DFT results

formula & space group & system & theory & result \\
\hline
Ba2Pd4SnSb3 & No. 115 & neutral V_{Sb} center (5-fold site), calculated in a cell of 30 atoms & r2SCAN & mean outward relaxation of the nearest neighbours around the defect 0.426 angstrom; largest displacement of a host atom 0.487 angstrom \\
MoCoNi2Si5 & No. 119 & - & PBEsol & elastic stiffness constant C33 282.8 GPa; elastic stiffness constant C44 70.96 GPa; ν_VRH 0.326; longitudinal wave velocity of the polycrystalline aggregate 7.066 km s⁻¹; transverse sound velocity vt of the polycrystalline aggregate 3.591 km s⁻¹; Debye temperature from elastic constants 506.7 K \\
HgAlGaSe2 & No. 12 & - & AM05 & harmonic mean of the directional hole effective masses 0.338 mₑ \\
HfSTe & P2/m & sheet, 4 layers & rVV10 & cleavage energy 0.42 J m⁻² \\
VSn2 & - & thin (0001)-oriented layer, thickness ≈ 7 Å & PBEsol+DMFT & long-time d-shell moment in the paramagnet (maximum over sites) 2.934 Bohr magnetons; largest instantaneous d-shell magnetic moment 3.268 Bohr magnetons \\
titanium(III) chloride (TiCl3) & - & atomically thin sheet & PBEsol & nearest-neighbor distance averaged over all atoms 2.396 angstrom; distance between the outermost atomic planes 2.802 angstrom; unit cell dimension a 5.898 angstrom; average distance from Ti to its 6 nearest neighbors 2.396 angstrom \\
HfZr2TiN2 & Amm2 & C substituting for N (next to 2 Hf, 2 Ti and 2 Zr), 1 in 8 & PBEsol & substitution energy E_sub 2.07 eV \\
HfPt4Se10 & No. 164 & neutral V_{Se} center (site 1 of 5), supercell size: 45 atoms, reference: pure elements & r²SCAN+D3(BJ) & defect formation energy 2.17 eV \\